{"formula": "YAgTa2Te6", "sg": "P-1", "xc": "r2SCAN+rVV10", "atomic volume [Å³/atom]": 28.4}
{"formula": "Mn9Pd9C2", "sg": "No. 84", "xc": "r2SCAN meta-GGA", "calculated density [g/cm³]": 8.65, "E_hull (compound itself excluded from the hull) [meV atom⁻¹]": 247, "cohesive energy (E_coh) [eV atom⁻¹]": 4.30, "density of states at the Fermi energy [per eV per atom]": 0.33}
{"formula": "K2Mn7Fe4O20(OH)2", "sg": "No. 8", "xc": "r2SCAN+U", "elastic shear modulus [GPa]": 77, "Young's modulus of elasticity [GPa]": 197}
{"formula": "Ba3BiSnO4", "sg": "No. 99", "xc": "r2SCAN meta-GGA", "magnetization M [μB/atom]": 0.00}
{"formula": "Sb2B4O5F8", "sg": "No. 1", "xc": "HSE06 hybrid DFT", "computed min. direct gap [eV]": 6.65}
{"formula": "Be2P", "sg": "No. 225", "xc": "r2SCAN meta-GGA", "magnetization M [μB/atom]": 0.00}
{"formula": "CaCO3", "sg": "C2/c", "xc": "an optimally tuned hybrid", "computed band-gap energy [eV]": 9.58}
{"formula": "Cu5InO4", "sg": "No. 13", "xc": "r2SCAN meta-GGA", "E_form [eV atom⁻¹]": -0.79}
{"formula": "Ni4Ge3Si", "sg": "No. 11", "xc": "r2SCAN meta-GGA", "E_form [eV atom⁻¹]": -0.31}
{"formula": "ZnSiN2", "sg": "No. 122", "xc": "the RPA on the bulk modulus (on r2SCAN's orbitals)", "RPA bulk modulus [GPa]": 213}
{"formula": "Cu4HfO4", "sg": "No. 2", "xc": "r2SCAN meta-GGA", "E_form [eV atom⁻¹]": -1.51}
{"formula": "Mg4Mn3Ga3", "sg": "No. 65", "xc": "r2SCAN meta-GGA", "E_form [eV atom⁻¹]": -0.15}
{"formula": "spinel BeP2N4", "xc": "HSE06 hybrid DFT", "E_form [eV atom⁻¹]": -0.55}
{"formula": "Ni3Pd5", "sg": "No. 229", "xc": "r2SCAN meta-GGA", "calculated density [g/cm³]": 10.89, "E_hull (compound itself excluded from the hull) [meV atom⁻¹]": 64, "cohesive energy (E_coh) [eV atom⁻¹]": 4.26, "density of states at the Fermi energy [per eV per atom]": 1.18}
{"formula": "CoTiW2S6", "sg": "No. 57", "xc": "r2SCAN+rVV10", "computed band-gap energy [eV]": 0.00}
{"formula": "Rb2N2Cl", "sg": "No. 47", "xc": "r2SCAN meta-GGA", "calculated density [g/cm³]": 2.69, "cohesive energy (E_coh) [eV atom⁻¹]": 3.43}